DFT results

compound, space group, case, functional, remark, result
Fe3GaSi2, "P6/mmm, No. 191", "(0001)-plane biaxial strain: +1.6%, cell clamped out of plane", r²SCAN, -, average DOS within approximately ±0.4 eV of the Fermi level 0.365 states/eV per atom; highest Γ-point phonon frequency of the simulation cell 438.1 cm-1; largest on-site spin moment 2.117 Bohr magnetons; elastic strain energy 7.624 meV atom⁻¹; average in-plane stress (tensile positive) 5.550 GPa
KTaF6, "R-3m, No. 166", -, r²SCAN, without LO-TO splitting, highest optical phonon frequency at Γ 693 cm-1